Relaxed structures from a DFT study of these cases:
- an O vacancy near the interface of amorphous SiO2 on amorphous InGaZnO4 (model 2)
- an O vacancy with added 2 H near the interface of amorphous SiO2 on amorphous InGaZnO4 (model 2)

They can include metastable forms and reference structures, such as a clean host or a free molecule. Learned potentials proposed many of the starting structures, and made any amorphous part.

A periodic cell (Ga20In20O149Si35Zn20, charge +2), relaxed in r2SCAN:
244
Lattice="11 0 0 0 11 0 0 0 26.7144" pbc="T T T"
In 8.33 5.763 0.031
O 4.805 3.135 0.093
In 0.042 9.204 0.105
O 3.626 9.211 0.095
O 1.4 6.983 0.188
Zn 9.048 1.254 0.275
O 7.057 1.452 0.376
Zn 10.812 3.533 0.608
O 7.288 3.969 0.595
O 6.675 6.937 0.725
O 6.93 9.524 0.881
O 9.791 10.664 1.012
Ga 2.661 10.621 1.12
Zn 2.938 7.796 1.242
O 9.926 7.967 1.393
Zn 6.089 0.191 1.458
Zn 0.068 6.437 1.724
Zn 2.457 2.65 1.77
O 3.968 6.318 1.761
O 1.578 9.204 1.8
O 4.268 0.059 1.937
O 9.674 2.518 1.865
O 1.086 4.252 1.998
O 1.655 0.946 2.102
O 9.205 5.477 2.066
In 8.584 9.336 2.284
Zn 10.624 0.798 2.475
In 8.022 3.552 2.64
In 5.783 6.762 2.621
O 3.507 3.419 3.13
In 2.84 5.391 3.241
O 6.702 2.155 3.395
O 1.143 6.821 3.387
O 7.591 7.764 3.45
O 3.603 8.665 3.532
O 6.492 10.408 3.504
O 6.894 5.203 3.607
Ga 1.701 8.627 3.619
O 9.068 10.94 3.564
Ga 4.642 10.207 3.664
In 0.177 3.619 3.782
Ga 8.645 6.135 3.763
Zn 4.898 2.451 4.026
Zn 2.037 0.807 4.11
O 0.354 1.689 4.313
Ga 7.457 0.788 4.44
O 9.332 4.203 4.423
O 3.909 0.704 4.497
O 4.537 6.31 4.463
O 1.015 10.046 4.606
O 1.698 4.702 5.082
Zn 10.18 0.218 5.182
Zn 6.957 8.747 5.166
Ga 5.928 5.265 5.306
O 9.55 6.695 5.359
Ga 3.953 7.823 5.506
O 2.046 7.945 5.625
O 5.065 9.325 5.575
O 8.728 1.46 5.678
O 4.796 3.754 5.687
In 0.595 6.471 5.853
O 6.237 1.144 6.134
Ga 2.971 3.723 6.12
O 6.725 6.907 6.069
O 8.338 9.763 6.058
O 7.31 4.459 6.341
O 2.709 1.92 6.452
In 9.123 3.312 6.514
Ga 1.252 9.595 6.478
In 4.36 0.304 6.556
Ga 8.316 6.14 6.765
O 0.142 0.083 6.909
O 0.113 3.104 7.132
O 4.182 6.895 7.134
Zn 6.197 2.932 7.191
Zn 7.798 0.527 7.29
Ga 1.093 1.567 7.324
O 2.819 10.035 7.321
O 10.977 8.505 7.448
Ga 9.184 9.021 7.469
O 2.791 4.335 7.846
O 9.519 5.16 7.851
O 1.175 6.318 7.955
Zn 5.957 7.08 7.971
O 7.955 2.4 8.147
O 8.36 7.516 8.178
Ga 3.041 6.17 8.345
Zn 0.472 4.53 8.375
O 4.954 0.293 8.6
O 8.471 10.245 8.733
O 1.804 1.551 9.043
Zn 3.29 2.843 8.978
O 5.301 3.055 8.962
O 6.854 5.602 8.976
In 3.804 9.584 9.107
Ga 0.679 7.839 9.171
O 5.522 8.41 9.288
Ga 8.681 6.022 9.496
O 2.619 7.785 9.578
O 9.962 1.643 9.908
Ga 8.503 2.761 9.852
Ga 5.601 4.643 9.882
O 4.065 5.689 9.864
Zn 9.954 10.709 9.978
In 7.27 9.057 10.114
O 10.491 6.831 10.234
O 0.428 9.46 10.161
O 1.022 3.982 10.293
In 5.155 1.266 10.431
Ga 0.669 2.121 10.36
O 9 4.422 10.531
O 3.655 2.769 10.976
O 8.039 7.192 11.003
O 3.58 10.659 10.986
O 7.271 2.034 11.099
Ga 3.713 7.039 11.183
Zn 10.704 5.048 11.316
O 6.154 10.471 11.345
O 8.871 9.82 11.463
Ga 2.613 4.105 11.604
O 5.929 4.681 11.705
In 1.654 10.187 11.694
O 0.679 1.032 11.827
In 9.758 7.939 12.093
O 2.751 5.818 12.177
O 5.268 7.566 12.189
O 2.782 8.457 12.306
In 7.7 0.382 12.375
In 6.92 6.281 12.511
In 4.633 9.559 12.583
Zn 6.663 3.252 12.691
O 1.462 3.594 12.914
O 10.85 6.132 12.92
Zn 1.591 7.133 13.119
O 0.248 8.919 13.314
O 6.079 1.621 13.438
In 0.843 1.793 13.763
O 7.773 4.479 13.815
O 8.221 7.37 13.799
O 10.066 3.06 13.95
O 1.836 10.899 13.896
O 8.109 10.784 14.214
In 0.604 4.76 14.433
O 4.871 10.488 14.355
Si 0.757 9.883 14.536
Si 5.225 1.012 14.692
Si 8.849 3.729 14.771
O 3.874 1.939 14.882
O 1.648 6.487 15.13
O 10.602 10.903 15.088
O 1.494 3.054 15.433
Si 8.051 7.735 15.358
O 3.736 8.036 15.364
Si 9.049 10.501 15.443
O 6.435 8.183 15.492
O 8.094 2.716 15.749
O 9.777 4.78 15.784
O 9.045 8.911 15.792
O 1.329 9.024 15.778
Si 3.007 2.781 15.951
Si 5.093 7.551 15.961
Si 2.208 7.704 16.012
O 6.051 1.121 16.105
O 3.778 4.202 16.223
O 8.175 6.59 16.491
O 8.548 0.306 16.737
Si 7.497 1.533 16.688
O 5.101 6.341 16.932
Si 9.236 5.561 17.165
O 2.839 1.965 17.32
Si 4.672 4.808 17.411
O 6.066 4.08 17.596
O 2.541 7.511 17.566
O 10.364 6.308 18.047
O 8.544 4.502 18.135
O 7.458 2.06 18.215
O 0.594 0.849 18.351
Si 1.914 1.804 18.622
Si 7.269 3.614 18.582
O 3.877 4.817 18.784
O 1.391 3.227 19.187
Si 2.523 7.925 19.153
O 9.87 9.8 19.29
O 2.926 9.465 19.37
Si 10.808 0.113 19.579
Si 10.76 6.566 19.639
O 2.919 1.097 19.677
O 1.069 7.505 19.668
O 3.622 7.083 19.96
O 7.001 3.827 20.131
Si 3.789 5.509 20.255
O 9.878 1.175 20.392
O 0.019 5.13 20.353
O 9.659 7.45 20.431
Si 2.587 10.69 20.398
Si 1.188 4.015 20.593
Si 9.303 9.023 20.644
O 0.994 10.642 20.595
O 2.53 4.836 20.986
O 7.723 9.083 21.02
O 5.12 5.353 21.105
Si 6.404 4.464 21.492
O 0.954 2.907 21.751
O 3.311 10.655 21.809
Si 9.412 0.619 21.857
O 9.873 10.01 21.861
O 7.796 0.553 22
O 7.474 5.427 22.18
Si 7.274 10.019 22.3
O 5.918 3.238 22.408
O 5.687 9.86 22.351
O 10.08 1.554 22.985
Si 4.412 10.61 22.974
Si 0.503 2.316 23.191
O 9.73 5.038 23.411
O 8.851 7.405 23.358
O 4.908 1.054 23.489
Si 8.327 5.867 23.482
Si 5.368 2.571 23.746
O 7.895 9.716 23.776
O 1.429 1.264 24.04
O 0.562 3.538 24.24
O 3.779 9.788 24.203
O 4.024 3.331 24.293
Si 8.927 8.632 24.416
Si 10.844 4.936 24.549
O 1.01 6.059 24.467
O 7.565 5.57 24.847
O 6.507 2.712 24.9
O 10.366 9.134 24.877
O 3.269 7.311 25.032
Si 4.06 8.699 25.346
O 5.656 8.43 25.42
Si 2.131 6.315 25.604
Si 1.238 1.293 25.669
Si 3.536 3.475 25.816
O 8.221 8.08 25.811
O 2.827 4.897 26.05
O 10.24 4.938 26.086
O 10.819 1.881 26.193
O 2.426 2.337 26.316
O 1.554 10.831 26.287
Si 6.413 2.852 26.517
Si 6.79 8.306 26.548

A periodic cell (Ga20In20O149Si35Zn20, charge -2), relaxed in r2SCAN:
244
Lattice="11 0 0 0 11 0 0 0 26.7144" pbc="T T T"
In 8.387 5.787 0.101
In 10.995 9.035 0.086
O 3.505 9.088 0.138
Zn 9.016 1.144 0.231
O 6.97 1.442 0.152
O 7.228 3.951 0.522
Zn 10.699 3.512 0.63
O 6.703 6.936 0.734
O 6.815 9.515 0.928
O 9.747 10.542 1.002
Zn 5.939 0.222 1.147
Ga 2.533 10.547 1.118
Zn 2.667 7.593 1.261
O 9.725 7.798 1.293
O 3.956 6.26 1.684
O 4.215 0.045 1.833
O 9.498 2.393 1.76
Zn 2.317 2.559 1.764
O 1.433 9.191 1.817
O 0.984 4.073 2.031
O 9.053 5.315 2.087
O 1.605 0.856 2.171
In 8.494 9.219 2.294
Zn 10.689 6.541 2.371
Zn 10.537 0.742 2.471
In 7.867 3.421 2.591
In 5.717 6.668 2.597
O 3.557 3.354 2.919
O 1.483 6.843 2.923
In 2.836 5.258 3.2
O 6.561 1.961 3.326
O 7.466 7.632 3.465
Ga 4.527 10.257 3.508
O 8.904 10.83 3.545
O 6.725 5.059 3.634
Ga 1.588 8.59 3.656
O 3.493 8.753 3.715
In 0.051 3.635 3.844
Ga 8.477 5.959 3.849
O 6.336 10.185 3.759
Zn 4.78 2.392 4.027
O 0.121 1.646 4.243
Zn 1.877 0.835 4.327
O 9.105 4.05 4.392
O 4.424 6.268 4.408
O 10.07 6.706 4.4
O 3.829 0.629 4.526
Ga 7.32 0.668 4.468
O 0.878 10.016 4.629
O 1.538 4.656 5.081
Zn 6.869 8.67 5.137
Zn 10.038 0.077 5.172
Ga 5.703 5.142 5.336
Ga 3.681 7.718 5.457
O 1.75 7.779 5.545
O 4.524 3.65 5.582
O 8.611 1.362 5.662
O 5.005 9.01 5.958
O 6.609 6.736 6.128
O 8.318 9.549 6.084
O 6.165 0.954 6.222
Ga 2.735 3.628 6.16
In 0.202 6.341 6.165
O 2.296 1.818 6.272
In 9.022 3.267 6.447
O 7.011 4.222 6.391
In 4.297 0.052 6.545
Ga 1.05 9.477 6.491
O 10.958 10.979 6.931
O 9.509 5.325 7.049
O 3.926 6.662 7.004
Zn 7.865 0.404 7.326
Zn 6.146 2.684 7.261
Ga 7.724 5.815 7.318
O 2.664 9.873 7.268
Ga 0.848 1.49 7.441
O 10.822 8.306 7.447
O 10.869 3.044 7.472
Zn 5.516 7.728 7.51
Ga 8.991 8.837 7.617
O 2.765 4.121 7.921
O 8.027 2.281 8.145
O 1.019 6.078 8.222
Ga 2.936 5.974 8.373
O 8.153 7.394 8.39
O 4.396 0.617 8.596
Zn 0.093 4.439 8.837
O 8.327 10.141 8.778
Zn 3.315 2.496 8.879
O 5.357 3.061 8.964
O 7.21 5.191 9.022
O 5.364 8.747 9.046
O 1.654 1.408 9.091
In 3.49 9.736 9.209
Ga 0.582 7.798 9.261
O 2.513 7.748 9.534
O 4.236 5.844 9.722
Ga 8.601 2.654 9.841
Ga 5.646 4.653 9.858
Ga 8.639 6.136 9.889
O 0.424 9.564 10.011
Zn 9.718 10.517 10.096
O 9.962 1.453 10.162
O 9.464 4.344 10.198
O 10.249 7.047 10.274
In 5.292 1.367 10.429
In 6.883 8.835 10.433
Ga 0.688 1.932 10.547
O 3.654 2.607 10.844
O 1.012 3.768 10.822
O 7.358 2.071 11.104
Ga 3.636 7.101 11.087
O 3.402 10.536 11.107
O 7.772 7.004 11.284
O 6.014 10.617 11.284
O 5.97 4.665 11.643
O 8.613 9.647 11.554
Ga 2.727 3.882 11.701
In 1.474 10.049 11.748
O 5.233 7.89 11.865
Zn 10.534 4.609 11.971
O 0.922 1.086 12.139
O 2.907 5.681 12.072
In 9.565 7.861 12.343
O 2.617 8.216 12.307
In 7.5 0.29 12.53
Zn 6.994 3.381 12.622
O 10.76 6.249 12.888
In 6.469 6.321 12.948
In 4.258 9.59 12.87
Zn 1.532 6.789 13.186
O 0.165 9.129 13.24
O 6.191 1.896 13.499
O 2.692 3.512 13.486
O 10.401 3.383 13.646
O 8.141 4.632 13.582
O 2.37 10.442 13.837
In 1.11 2.126 13.904
O 8.053 7.5 13.898
O 8.864 0.524 13.959
In 4.026 5.191 14.112
O 5.621 10.536 14.096
Si 1.045 9.777 14.474
Si 9.239 4.017 14.621
Si 5.593 1.03 14.732
O 2.423 6.41 14.969
O 0.138 10.991 15.097
O 4.119 1.512 15.195
Si 9.505 10.825 15.23
Si 8.072 8.047 15.426
O 9.13 9.272 15.431
O 8.446 2.935 15.543
O 4.037 8.389 15.629
O 1.348 8.697 15.627
O 1.67 2.473 15.79
O 9.912 5.003 15.755
O 6.562 8.417 15.801
Si 2.593 7.705 15.936
O 6.548 1.169 16.046
Si 3.22 2.475 16.125
O 3.993 3.969 16.135
Si 7.972 1.76 16.536
O 9.086 0.596 16.588
O 5.155 6.258 16.611
O 8.558 7.023 16.576
Si 5.278 7.999 16.753
Si 9.422 5.777 17.093
Si 4.769 4.86 17.296
O 2.548 7.462 17.546
O 3.254 1.976 17.664
O 6.065 4.065 17.797
O 7.881 2.291 18.064
O 8.534 4.852 18.074
O 10.597 6.319 18.08
O 0.801 0.812 18.376
Si 7.457 3.764 18.548
O 3.775 4.935 18.561
Si 2.083 1.799 18.744
Si 2.63 7.952 19.083
O 1.447 3.21 19.22
O 9.902 9.816 19.236
O 3.003 9.505 19.343
Si 10.903 0.087 19.525
Si 10.914 6.621 19.643
O 1.185 7.603 19.721
O 2.924 1.112 19.958
O 3.682 7.11 19.966
Si 3.871 5.521 20.066
O 7.332 3.791 20.16
O 9.977 1.177 20.319
O 0.19 5.205 20.417
O 9.753 7.472 20.424
Si 2.599 10.613 20.459
Si 1.318 4.046 20.597
Si 9.341 9.031 20.585
O 1 10.534 20.597
O 5.306 5.319 20.722
O 2.725 4.781 20.935
O 7.751 9.086 20.966
Si 6.487 4.454 21.368
Si 9.444 0.638 21.76
O 1.039 2.957 21.772
O 9.871 10.029 21.816
O 7.821 0.583 21.878
O 3.253 10.44 21.902
Si 7.298 10.056 22.217
O 5.807 3.289 22.257
O 7.375 5.446 22.254
O 5.71 9.912 22.331
O 10.086 1.581 22.899
Si 4.416 10.611 22.986
Si 0.51 2.324 23.156
O 4.837 1.123 23.356
O 9.648 5.021 23.409
O 8.793 7.425 23.364
Si 8.272 5.888 23.52
Si 5.271 2.647 23.615
O 7.906 9.785 23.705
O 1.403 1.255 24.014
O 3.923 3.377 24.198
O 0.507 3.518 24.229
O 0.956 6.04 24.298
O 3.877 9.913 24.331
Si 8.885 8.68 24.388
Si 10.797 4.923 24.515
O 6.435 2.815 24.746
O 3.241 7.362 24.822
O 10.336 9.144 24.845
O 7.567 5.642 24.923
Si 2.071 6.401 25.415
Si 4.002 8.694 25.376
O 5.589 8.386 25.464
Si 1.198 1.291 25.645
Si 3.449 3.537 25.736
O 8.156 8.22 25.789
O 2.759 4.982 25.934
O 10.238 4.923 26.056
O 10.767 1.845 26.166
O 2.358 2.388 26.26
O 1.534 10.838 26.26
Si 6.358 2.9 26.372
O 1.314 7.175 26.609
Si 6.743 8.297 26.564
O 4.753 3.178 26.67

A periodic cell (Ga20H2In20O149Si35Zn20, charge +4), relaxed in r2SCAN:
246
Lattice="11 0 0 0 11 0 0 0 26.7144" pbc="T T T"
O 4.808 3.14 0.019
In 8.433 5.844 0.082
O 1.365 6.974 0.103
O 3.608 9.18 0.068
Zn 9.046 1.176 0.18
O 7.069 1.491 0.198
Zn 10.776 3.476 0.559
O 7.291 4.003 0.565
O 6.714 6.949 0.715
Zn 5.915 0.193 0.917
O 6.816 9.51 0.864
O 9.782 10.569 0.938
Ga 2.582 10.582 1.04
Zn 2.887 7.738 1.15
O 9.855 7.789 1.184
Zn 2.434 2.599 1.701
Zn 0.091 6.348 1.667
O 3.942 6.317 1.725
O 1.541 9.151 1.749
O 4.249 0.118 1.758
O 9.655 2.467 1.865
O 1.047 4.233 1.965
O 1.626 0.891 2.088
O 9.214 5.394 2.123
In 8.571 9.215 2.13
Zn 10.586 0.719 2.408
In 7.963 3.516 2.577
In 5.79 6.673 2.563
O 3.466 3.381 3.069
In 2.802 5.343 3.18
O 6.638 2.087 3.307
O 1.143 6.799 3.33
O 7.628 7.703 3.379
Ga 4.583 10.317 3.422
O 8.987 10.812 3.458
O 6.856 5.146 3.641
Ga 1.618 8.616 3.565
O 3.539 8.79 3.631
In 0.078 3.542 3.684
O 6.386 10.253 3.714
Ga 8.616 6.068 3.785
Zn 4.873 2.474 3.986
Zn 1.953 0.783 4.114
Ga 7.442 0.718 4.259
O 0.254 1.628 4.289
O 3.857 0.696 4.419
O 9.269 4.132 4.442
O 4.5 6.318 4.359
O 0.906 10.001 4.573
Zn 6.962 8.783 5.021
Zn 10.072 0.098 5.106
O 1.659 4.649 5.065
Ga 5.828 5.294 5.337
O 9.534 6.617 5.386
Ga 3.828 7.822 5.367
O 8.613 1.388 5.547
O 4.741 3.727 5.65
O 1.925 7.914 5.633
In 0.572 6.359 5.862
O 5.04 9.161 5.895
O 6.718 6.937 5.975
Ga 2.913 3.652 6.093
O 8.336 9.671 6.106
O 6.125 1.129 6.266
O 2.552 1.859 6.411
In 9.042 3.241 6.427
O 7.222 4.497 6.445
In 4.295 0.214 6.452
Ga 1.125 9.535 6.456
Ga 8.252 6.121 6.755
O 4.13 6.716 6.915
O 10.977 10.998 6.863
O 0.015 3.089 7.133
Zn 7.779 0.424 7.192
Zn 6.174 2.893 7.203
Ga 0.909 1.495 7.265
O 2.68 10.097 7.268
Zn 5.676 7.871 7.395
O 10.895 8.435 7.559
Ga 9.082 8.937 7.58
O 2.903 4.16 7.891
O 9.464 5.154 7.909
O 1.213 6.199 8.008
O 8.042 2.258 8.061
Ga 3.095 6.02 8.202
O 8.19 7.378 8.21
Zn 0.364 4.461 8.437
O 4.393 0.885 8.604
Zn 3.146 2.428 8.762
O 8.308 10.142 8.793
O 5.394 8.958 8.887
O 1.512 1.408 9.04
O 5.942 3.331 9.122
In 3.548 9.914 9.135
Ga 0.639 7.789 9.206
Ga 8.879 6.098 9.517
O 2.498 8.005 9.547
O 4.288 6.039 9.656
Ga 8.35 2.784 9.796
O 9.752 1.589 10.067
Ga 5.098 4.506 10.199
In 6.956 9.074 10.195
Zn 9.607 10.686 10.164
In 5.405 1.532 10.291
O 10.517 6.71 10.302
Ga 0.471 1.998 10.417
O 0.844 3.864 10.402
O 0.005 9.272 10.392
O 8.861 4.452 10.505
O 3.791 3.157 10.644
O 7.939 7.186 10.864
Ga 3.566 7.253 10.991
O 3.27 10.748 11.016
O 7.282 2.109 11.212
O 5.917 10.727 11.233
Ga 2.438 4.096 11.513
Zn 10.533 4.939 11.482
O 5.24 8.039 11.644
O 8.488 9.767 11.615
In 1.421 10.077 11.704
O 5.951 4.836 11.79
O 0.645 1.01 11.93
O 2.738 5.848 11.879
In 9.701 8.027 12.018
O 2.727 8.42 12.334
In 6.593 6.671 12.408
In 7.375 0.368 12.59
In 4.35 9.809 12.588
Zn 6.923 3.458 12.672
O 10.963 5.934 13.045
O 1.919 3.458 13.087
Zn 1.625 7.018 13.131
O 0.225 8.906 13.305
O 6.193 1.997 13.63
O 8.281 7.18 13.645
H 8.498 5.393 13.784
O 2.046 10.706 13.83
In 1.081 1.667 13.858
O 8.214 4.461 13.938
O 8.675 0.463 14.072
O 10.392 3.008 14.058
H 4.753 5.482 14.096
O 5.486 10.621 14.066
O 5.406 6.188 14.211
Si 0.91 9.769 14.54
In 0.919 4.645 14.554
Si 5.444 1.105 14.763
O 3.929 1.641 15.011
Si 9.232 3.61 14.969
O 1.973 6.383 15.092
Si 8.154 7.761 15.2
O 10.907 10.902 15.162
O 9.063 9.069 15.285
Si 9.274 10.676 15.301
O 3.942 8.05 15.413
O 6.579 8.095 15.417
O 1.659 2.899 15.547
Si 5.278 7.171 15.572
O 1.443 8.85 15.723
O 8.266 2.712 15.82
O 10.068 4.696 15.937
Si 2.466 7.64 16.018
Si 3.178 2.638 16.055
O 4.041 4.021 16.136
O 6.245 1.113 16.176
O 8.569 6.695 16.325
O 8.729 0.263 16.695
Si 7.701 1.507 16.766
O 5.258 6.219 16.847
Si 9.415 5.619 17.191
Si 4.774 4.761 17.393
O 3.014 1.94 17.472
O 2.625 7.475 17.591
O 6.051 3.947 17.88
O 8.522 4.637 18.062
O 10.508 6.321 18.119
O 0.677 0.829 18.334
O 7.718 2.072 18.264
O 3.738 4.881 18.598
Si 1.969 1.797 18.689
Si 7.419 3.612 18.666
O 1.393 3.222 19.19
Si 2.635 7.931 19.163
O 9.875 9.798 19.244
O 3.041 9.473 19.388
Si 10.854 0.081 19.537
Si 10.883 6.61 19.707
O 1.172 7.565 19.714
O 2.912 1.113 19.805
O 3.701 7.063 19.988
Si 3.851 5.468 20.117
O 9.948 1.174 20.341
O 7.375 3.76 20.251
O 0.143 5.178 20.428
Si 2.603 10.655 20.424
O 9.735 7.467 20.462
Si 1.278 4.021 20.6
Si 9.322 9.03 20.608
O 1.007 10.546 20.552
O 5.29 5.224 20.735
O 2.676 4.759 20.957
O 7.733 9.081 20.959
Si 6.477 4.409 21.432
Si 9.417 0.634 21.785
O 1.006 2.923 21.761
O 9.865 10.026 21.828
O 7.796 0.578 21.89
O 3.258 10.634 21.871
Si 7.265 10.05 22.201
O 5.823 3.212 22.288
O 7.336 5.429 22.306
O 5.677 9.891 22.276
O 10.067 1.563 22.935
Si 4.421 10.617 22.96
Si 0.49 2.309 23.153
O 8.793 7.417 23.343
O 9.649 5.025 23.438
O 4.936 1.045 23.518
Si 8.267 5.889 23.531
Si 5.335 2.592 23.666
O 7.864 9.77 23.699
O 1.415 1.252 24.005
O 3.973 3.317 24.232
O 0.504 3.501 24.245
O 3.809 9.81 24.214
Si 8.884 8.686 24.337
O 0.973 6.029 24.397
Si 10.804 4.912 24.524
O 6.497 2.852 24.79
O 10.347 9.161 24.77
O 7.579 5.66 24.951
O 3.224 7.302 24.968
Si 4.029 8.671 25.3
O 5.613 8.357 25.386
Si 2.099 6.284 25.519
Si 1.221 1.266 25.617
Si 3.514 3.461 25.757
O 8.196 8.222 25.776
O 2.793 4.878 26.006
O 10.27 4.931 26.096
O 10.804 1.826 26.187
O 1.519 10.791 26.225
O 2.415 2.307 26.293
Si 6.426 2.941 26.403
Si 6.755 8.288 26.492
In 0.021 9.102 26.687

A periodic cell (Ga20H2In20O149Si35Zn20, charge +4), relaxed in r2SCAN:
246
Lattice="11 0 0 0 11 0 0 0 26.7144" pbc="T T T"
In 8.244 5.691 0.029
O 4.765 3.084 0.054
In 10.993 9.077 0.135
O 3.591 9.217 0.148
O 6.992 1.342 0.21
O 1.342 6.972 0.237
Zn 10.697 3.464 0.623
O 7.283 3.843 0.565
O 6.632 6.88 0.76
O 6.805 9.453 0.917
O 9.603 10.557 0.867
Ga 2.575 10.629 1.132
Zn 2.874 7.809 1.26
Zn 5.991 0.159 1.395
O 9.904 7.927 1.525
Zn 2.343 2.648 1.726
Zn 10.977 6.317 1.747
O 3.894 6.341 1.826
O 1.487 9.222 1.812
O 4.16 0.119 1.947
O 0.99 4.303 2.01
O 9.793 2.542 2.119
O 9.068 5.435 2.097
Zn 10.452 0.672 2.227
O 1.45 0.965 2.177
In 8.466 9.255 2.288
In 7.975 3.52 2.618
In 5.72 6.738 2.643
O 3.393 3.385 3.102
In 2.715 5.367 3.216
O 6.641 2.098 3.276
O 1.002 6.825 3.468
O 7.49 7.715 3.531
O 6.402 10.383 3.451
O 9.045 10.891 3.501
O 6.787 5.165 3.631
Ga 1.528 8.634 3.617
O 3.427 8.696 3.603
In 0.073 3.435 3.73
Ga 4.545 10.211 3.66
Ga 8.553 6.066 3.824
Zn 4.83 2.399 3.892
Zn 1.904 0.743 4.102
Ga 7.375 0.746 4.359
O 9.282 4.193 4.445
O 3.784 0.707 4.486
O 4.373 6.313 4.575
O 0.848 10.021 4.636
O 0.511 1.807 4.884
O 1.607 4.647 5.003
Zn 10.134 0.213 5.131
Zn 6.822 8.665 5.229
Ga 5.828 5.247 5.294
O 4.772 3.693 5.547
O 9.397 6.633 5.478
Ga 3.796 7.888 5.505
O 4.972 9.347 5.535
O 8.635 1.401 5.594
In 0.49 6.372 5.722
O 1.871 7.933 5.75
Ga 2.946 3.696 5.94
O 6.146 1.126 6.032
O 8.164 9.709 6.13
O 6.53 6.839 6.196
O 7.239 4.429 6.344
In 9.008 3.244 6.44
In 4.286 0.288 6.512
Ga 1.059 9.58 6.542
O 2.746 1.975 6.624
Ga 8.147 6.095 6.86
O 10.982 0.08 6.954
Zn 6.113 2.885 7.045
Ga 0.926 1.644 7.097
Zn 7.628 0.451 7.233
O 10.918 3.195 7.24
O 2.66 10.13 7.281
O 4.001 7.363 7.357
O 2.878 4.445 7.603
O 10.731 8.524 7.589
Ga 8.927 8.963 7.583
O 0.952 6.253 7.951
O 7.865 2.325 8.092
O 9.225 5.2 8.118
Ga 2.826 6.19 8.163
Zn 5.731 6.917 8.163
O 7.968 7.511 8.346
Zn 0.106 4.59 8.519
O 5.152 10.897 8.469
Zn 3.092 2.815 8.673
O 5.129 2.851 8.729
O 8.191 10.204 8.812
O 1.578 1.646 8.939
In 3.695 9.447 8.928
O 6.511 5.399 9.123
Ga 0.397 7.741 9.186
Ga 8.279 5.93 9.647
O 2.262 7.929 9.561
O 3.826 5.717 9.683
Ga 8.298 2.724 9.816
Ga 5.142 4.393 9.896
O 5.084 8.106 9.906
In 5.091 1.188 10.139
O 9.765 1.655 10.072
Zn 9.587 10.77 10.07
In 6.966 9.043 10.178
Ga 0.51 2.097 10.32
O 10.959 9.349 10.345
O 0.782 3.982 10.44
O 10.345 6.751 10.413
O 3.761 3.176 10.719
O 8.692 4.356 10.717
O 3.384 10.79 10.723
Ga 3.54 7.181 10.841
O 7.018 2.007 11.013
O 7.812 7.186 11.095
In 1.548 10.131 11.416
O 5.868 10.509 11.356
Ga 2.45 4.206 11.486
Zn 10.416 4.991 11.467
O 8.495 9.859 11.538
O 0.758 1.044 11.799
O 5.834 4.741 11.787
In 9.726 8.213 11.909
O 2.684 5.95 11.965
O 3.068 8.466 12.183
H 5.076 4.852 12.388
In 7.324 0.338 12.582
Zn 7.026 3.301 12.55
In 4.245 10.064 12.704
In 7.192 6.223 12.821
O 1.94 3.562 13.086
O 0.016 5.908 13.138
Zn 1.826 7.156 13.195
O 0.496 8.865 13.165
O 6.198 1.97 13.613
O 8.2 4.517 13.623
H 10.26 6.289 13.631
O 2.282 10.731 13.591
In 1.051 1.77 13.714
O 5.466 6.539 13.802
O 8.742 7.386 13.76
O 8.816 0.599 13.884
O 10.431 3.166 14.042
O 5.593 10.605 14.13
Si 1.138 9.831 14.35
In 1.073 4.634 14.695
O 0.114 0.02 14.842
Si 5.566 1.093 14.827
Si 9.173 3.846 14.772
O 4.041 1.536 15.146
O 1.992 6.492 15.105
Si 9.47 10.907 15.147
Si 5.418 7.224 15.264
Si 8.347 7.983 15.266
O 4.058 8.125 15.323
O 9.191 9.339 15.349
O 6.746 8.172 15.362
O 1.712 2.785 15.516
O 1.627 9.001 15.611
O 8.209 2.988 15.695
O 10.022 4.909 15.809
Si 2.609 7.752 15.977
Si 3.22 2.565 16.096
O 4.016 3.976 16.112
O 6.483 1.106 16.16
O 9.111 0.659 16.515
O 5.366 6.166 16.488
O 8.745 6.997 16.462
Si 7.899 1.719 16.662
Si 4.84 4.824 17.235
Si 9.472 5.752 17.179
O 3.02 1.94 17.542
O 2.716 7.607 17.549
O 6.08 3.988 17.805
O 8.506 4.818 18.03
O 10.635 6.281 18.143
O 7.894 2.224 18.177
O 0.691 0.842 18.392
O 3.838 5.066 18.463
Si 7.457 3.722 18.607
Si 1.973 1.815 18.755
Si 2.696 8.01 19.134
O 1.39 3.246 19.227
O 9.861 9.832 19.304
O 3.074 9.557 19.358
Si 10.865 0.095 19.591
Si 10.965 6.644 19.722
O 1.236 7.623 19.678
O 2.898 1.161 19.909
Si 3.929 5.546 20.019
O 3.755 7.144 19.968
O 7.372 3.764 20.201
O 9.973 1.191 20.409
O 0.236 5.244 20.499
O 9.81 7.494 20.482
Si 2.62 10.667 20.459
Si 1.352 4.067 20.629
O 1.024 10.534 20.586
O 5.357 5.288 20.656
Si 9.361 9.042 20.678
O 2.786 4.78 20.86
O 7.784 9.063 21.085
Si 6.507 4.452 21.387
O 1.091 3.005 21.836
Si 9.456 0.646 21.854
O 9.914 10.042 21.896
O 3.294 10.525 21.887
O 7.839 0.564 22.015
O 7.424 5.47 22.207
O 5.827 3.331 22.329
Si 7.319 10.032 22.33
O 5.732 9.871 22.417
O 10.108 1.615 22.974
Si 4.434 10.611 22.999
Si 0.533 2.361 23.201
O 4.876 1.106 23.403
O 8.827 7.39 23.414
O 9.651 4.995 23.486
Si 8.268 5.864 23.511
Si 5.302 2.627 23.658
O 7.926 9.748 23.832
O 1.411 1.273 24.072
O 3.947 3.333 24.276
O 0.528 3.527 24.326
O 3.83 9.874 24.303
O 0.928 6.059 24.523
Si 8.906 8.616 24.457
Si 10.783 4.918 24.6
O 6.455 2.757 24.816
O 7.473 5.584 24.867
O 10.357 9.092 24.921
O 3.164 7.367 25.057
O 5.592 8.341 25.45
Si 4.016 8.713 25.382
Si 2.074 6.321 25.627
Si 1.164 1.291 25.677
Si 3.483 3.477 25.801
O 8.19 8.079 25.867
O 2.813 4.918 26.067
O 10.696 1.812 26.209
O 10.183 4.912 26.151
O 1.482 10.849 26.337
O 2.325 2.373 26.355
Si 6.364 2.795 26.43
Zn 8.898 0.982 26.566
Si 6.73 8.242 26.562
